Within optB86b-vdW, NiCu₂Al₂ (010) (space group Cm, no. 8) (3.5 Å film) (remark: doubtful: it includes the strain energy of another functional's geometry) is found to have a surface energy of 1.80 J/m2.

CoNi₂ (001) (space group I4₁/amd, no. 141) (5.2 Å film) was studied in DFT-PBEsol, where its magnetic moment per atom equals 1.06 μ_B/atom.

A free-standing 2D crystal of Cu₂SnCl₆ (space group R3̄, no. 148) (1 layer) was studied in r2SCAN+D3(BJ), where its effective mass of electrons equals 0.55 m₀.

La₂CrGa₆ (space group Fm3̄m, no. 225) was studied in DFT-r2SCAN (remark: not the ground state), where its heat of formation equals -0.59 eV atom⁻¹.

Zr₆PdTe₂ (101̄0) (space group P6̄2m, no. 189) (13.3 Å film) was studied in PET-MAD-S 1.6 (machine-learned potential), where its surface energy equals 1.35 J/m2.

Within DFT-HSE06, a neutral Zr vacancy (site 2 of 3) in Zr6NbMoC8 (space group C2/m) (48-atom cell) is found to have a DOS within ~0.4 eV of E_F of 0.226 states/eV per atom.

Within DFT-PBEsol, Zr₃C₂S (space group P6₃/mmc, no. 194) is found to have a DOS within ~0.4 eV of E_F of 0.208 states/eV per atom.

A neutral Ni-on-Pt antisite in LaPtNiAl (space group R3m, no. 160) (32-atom cell, from the pure elements) was studied in DFT-PBEsol, where its defect formation energy equals 1.26 eV.

Within revTPSS, ordered Si₀.₅Ge₀.₃Sn₀.₂ (space group Imm2, no. 44) is found to have a calculated energy separation between the highest filled and lowest empty states of 0.023 eV.

Ti₄AlSiC₂ (112̄0) (space group P6̄m2, no. 187) (4.5 Å film) was studied in DFT-HSE06 (remark: doubtful: it includes the strain energy of another functional's geometry), where its surface energy equals 2.64 J/m2.

The (100) surface of InAl2NP2 (space group Imm2) (3.8 Å film) was studied in DFT-HSE06, where its electron affinity equals 3.12 eV.

A Cd dopant on a Na site (site 2 of 2) in Na₂YInI₆ (space group R3, no. 146) (1 in 6) was studied in DFT-HSE06, where its unit-cell edge length a equals 8.103 Å, its cell length c equals 22.40 Å, its mean distance between the dopant and its 6 nearest neighbours equals 3.348 Å and its change in cell volume per atom equals 0.614 %.